Q: What does ωB97M-V//ωB97X-D3(BJ) give for the gas-phase dissociative electron attachment e⁻ + GaCl2(OMe) → GaCl2⁻ + OCH3 (remark: not checked against measurements)?
A: The thermochemical threshold energy at 0 K is 0.46 eV.

Q: What does B2GP-PLYP-D3(BJ)//ωB97X-D3(BJ) give for the gas-phase ion-pair formation e⁻ + SiH2ClI → SiH2I⁺ + Cl⁻ + e⁻ (remark: not checked against measurements)?
A: The thermochemical threshold energy at 0 K is 8.58 eV.

Q: What does CCSD(T)//ωB97X-D3(BJ) give for the gas-phase ion-pair formation e⁻ + WH2F4 → WHF4⁺ + H⁻ + e⁻ (remark: not checked against measurements)?
A: The thermochemical threshold energy at 0 K is 10.34 eV.

Task: estimate the B2GP-PLYP-D3(BJ)//ωB97X-D3(BJ) result for the gas-phase dissociative electron attachment e⁻ + CHF2OCH3 → CHF2⁻ + OCH3 (parent molecule: difluoromethyl methyl ether) (remark: not checked against measurements).
Answer: thermochemical threshold energy at 0 K 3.62 eV